First-principles data

## Sr$_2$MgWO$_6$ (strontium magnesium tungstate) (I4/m, no. 87)
DFT-r2SCAN results
maximum phonon frequency: 854 1/cm
arithmetic mean of the phonon frequencies: 335 1/cm
T$_D$ derived from the average phonon frequency: 642 K
maximum phonon gap: 85 1/cm
zero-point energy: 62.2 meV/atom
constant-volume specific heat (Cv, 298 K): 0.408 kJ/(kg K)

## PtCrSbO$_6$ (P4$_2$nm, no. 102)
r2SCAN+U and PBEsol+U results
peak electromechanical coupling k² of the shear thickness mode: 0.1 %
max. e31,f (clamped film): 0.12 C/m2
highest figure of merit for piezoelectric energy harvesting: 0.15 GPa

## MnInCr$_2$O$_6$ (P1, no. 1), at T = 300 K
r2SCAN+U results
phonon thermal conductivity (κ$_{ph}$): 11 W/(m·K)
lattice thermal conductivity without isotope scattering: 11 W/(m·K)
κ$_{ph}$ with boundary scattering for 100 nm grains: 5.7 W/(m·K)
thermal diffusivity due to phonons: 3.6 mm²/s
isochoric heat capacity Cv: 2.95 MJ/(m³ K)
heat-capacity-weighted anharmonic linewidth (% of frequency): 1.3

## Ge$_7$Si$_{25}$ (P1, no. 1)
HSE06 with spin–orbit coupling results
intrinsic S at T = 600 K (DOS scattering model): 14 μV/K
intrinsic S at T = 900 K (DOS scattering model): 37 μV/K

## Sc$_4$Se$_5$S (C2/m, no. 12)
HSE06 with spin–orbit coupling results
intrinsic Seebeck coefficient at room temperature: -138 μV/K
intrinsic Seebeck coefficient at 600 K: -103 μV/K
intrinsic Seebeck coefficient at 900 K: -94 μV/K

## ZnRhF$_6$ (R$\bar{3}$, no. 148)
DFT-r2SCAN results
Zn c-axis RMS displacement at 298 K: 0.096 Å
rms displacement of Zn perpendicular to c at 298 K: 0.101 Å
Rh c-axis RMS displacement at 298 K: 0.079 Å
rms displacement of Rh perpendicular to c at 298 K: 0.083 Å
F c-axis RMS displacement at 298 K: 0.120 Å
rms displacement of F perpendicular to c at 298 K: 0.115 Å

## NiRhNbO6 (P42nm)
r2SCAN+U and HSE06 results
largest longitudinal component of the piezoelectric stress tensor in any direction: 1.01 C/m2
maximum longitudinal piezoelectric strain constant: 10.1 pC/N
largest piezoelectric shear constant d: 13.6 pC/N
absolute hydrostatic piezoelectric constant d$_h$: 6.1 pC/N
largest longitudinal open-circuit electric field per unit uniaxial stress: 19.4 mV m/N
max. coupling kt²: 0.6 %

## MgZnSnO$_4$ (Imma, no. 74), at T = 300 K
DFT-r2SCAN results
phonon frequency at which cumulative κ$_{lat}$ reaches 50% of the total: 66 1/cm
phonon frequency at which cumulative κ$_{lat}$ reaches 90% of the total: 172 1/cm